Calculated properties

DFT (PBEsol) run on ordered Cd0.5Zn0.5S in P3m1, biaxial ε∥ = -0.5%, (0001) plane finished: εzz (z normal to the (0001) plane) = 0.374 %